Calculated properties

## TS3 structure for aqueous HF2⁻ cleavage of the Si-Si bond of the silicon cluster model Si(SiH3)(OH)2-SiH3, 4 further explicit waters, etchant at 1 mol/L, associative path; at this point: Si-Si breaks
ωB97M-V/SMD//B3LYP-D4 results
Wiberg index of the scissile Si–Si bond to the leaving group: 0.22
IAO-derived charge of the silicon center: 1.49 e
IAO partial charge of the leaving silicon atom: -0.23 e

## first transition structure for uncatalysed aqueous hydrolysis of the Si-Si bond of the silicon cluster model SiF3-Si(OH)3, 3 further explicit waters, in pure water, associative path; at this point: Si-O forms and 2 H transfers
ωB97M-V/SMD//B3LYP-D4 results
Wiberg index of the scissile Si–Si bond to the leaving group: 0.80
IAO-derived charge of the silicon center: 1.60 e
IAO partial charge of the leaving silicon atom: 1.42 e
Si-O Wiberg bond order (forming bond): 0.54